DFT results

DFT-PBEsol run on tetragonal ScRhIn5 (P4/mmm) finished: formation energy = -0.39 eV per atom
DFT-PBEsol run on rhombohedral Cd3ZnS2Te2 (R3m) finished: bulk modulus B = 52 GPa